{"compound": "Ba3SrIn4N4", "space_group": "No. 107", "method": "AM05", "remark": "doubtful: it includes the strain energy of another functional's geometry", "ΔH_mix relative to SrInN (P4/nmm) and BaInN (P4/nmm) [meV atom⁻¹]": 11.65}